{"compound": "Li2AlO(BO3)", "space_group": "P2_1/c, #14", "system": "p-type transport", "method": "r2SCAN with spin–orbit coupling", "remark": "The holes are so heavy that they may hop rather than move in bands, which the calculation assumes", "thermoelectric power (TEP) at 300 K with doping of 1e+18 per cubic centimetre [uV/K]": 787, "thermoelectric power (TEP) at 300 K with doping of 1e+19 per cubic centimetre [uV/K]": 589, "thermoelectric power (TEP) at 300 K with doping of 1e+20 per cubic centimetre [uV/K]": 390, "thermoelectric power (TEP) at 300 K with doping of 1e+21 per cubic centimetre [uV/K]": 189}
{"compound": "CaY2O4", "space_group": "Cmcm", "method": "r²SCAN", "mean atomic volume [Å³ per atom]": 14.1}